Calculated properties

1. InGaZnO4 (IGZO) [P2/m, #10], substitutional hafnium on the indium site (Hf_In), row-ordered Ga/Zn, charge state +1, at the In site coordinated by 6 O (2.17–2.23 Å): r2SCAN mean Bader charge on 3 In atoms at 3.4 Å from the defect centre 1.95 e, Bader charge on a single O atom at 5.0 Å from the defect centre -1.30 e, mean Bader charge on 2 O atoms at 5.2 Å from the defect centre -1.30 e, Bader charge on a single Ga atom at 5.3 Å from the defect centre 1.89 e
2. hydroxylated cubic bixbyite In2O3(111) (3.4 bridging OH/nm²), surface In atom (bonded to 5 O; 1.5 Å below the adsorbate-free surface's top heavy atom) beside the adsorbed product of the step O-H* + Hf(NMe2)4 → O-Hf(NMe2)3* + HNMe2, areal coverage of 0.56 per square nanometer: r²SCAN on r²SCAN+rVV10 geometries (remark: the product may have lower forms) ground-state q_Bader(In) 1.88 e